Computed values

crystal; symmetry; case; theory; remark; result
SnSi3; P-4m2; -1.5% uniaxial strain along [100]; LDA; -; volume per atom 22.8 Å3/atom
ZrNbV4; F-43m; -; PBEsol; -; lowest ω_opt(Γ) (< 0 if imaginary) 172.0 cm⁻¹
IrCu3; Pmmm; -; OFR2; -; "electronic density of states near the Fermi level (within about 0.2 eV) 0.720 states/eV per atom; mean magnitude of the group velocity on the Fermi surface 4.369 10⁵ m/s"
Hf2W2CN2; Imm2; -; r2SCAN; -; "density 14.92 g/cm³; mean NN distance 2.172 Å; cell length a 4.371 Å; b 4.432 Å; cell length c 8.785 Å; mean distance between the W site and its first-shell neighbors 2.217 Å"
paramontroseite VO2; Pnma; +2% biaxial strain in the (001) plane; optPBE-vdW; -; "electronic density of states near the Fermi level (within about 0.4 eV) 0.584 states/eV per atom; DOS spin polarization near E_F 93.64 %; maximum spin magnetic moment on a single atom 1.050 Bohr magnetons; elastic strain energy 4.829 meV/atom; mean biaxial stress (tension positive) 3.750 GPa"
Ag3Ga; Pm-3m; +1.6% (111) biaxial strain, out-of-plane dimension fixed; r2SCAN; without LO-TO splitting; top zone-centre optical mode 148 cm⁻¹
ordered ZrHf0.75Ti0.25Ge; I-42m; -; PBEsol; -; B_0 131 GPa
ordered ZnS0.5Te0.5; P3m1; -; r2SCAN; without LO-TO splitting; top zone-centre optical mode 328 cm⁻¹